DFT results

reduced-density amorphous InGaZnO4 (ρ = 5.53 g cm⁻³), Ga atom (bonded to 4 O; 3.94 Å from the defect) at interstitial H (charge -1; as a hydroxyl; nearest metals Zn at 2.6 Å, In at 2.8 Å, Ga at 2.9 Å, Ga at 2.9 Å and In at 3.1 Å) by r2SCAN (remark: such values missed their lab check; a learned potential made the glass; it may ionize in a larger cell; metals trap two of the electrons, and in HSE06 such forms are almost never as stable as charge +1) → quadrupole coupling C_Q of ⁷¹Ga -10.6 MHz, field-gradient asymmetry η 0.65